Calculated properties

compound; symmetry; theory; density ρ [g/cm^3]; decomposition energy ΔEd (compound minus competing phases) [meV/atom]
trigonal AlSiTe3; P-31m, #162; optB86b-vdW; 5.00; -34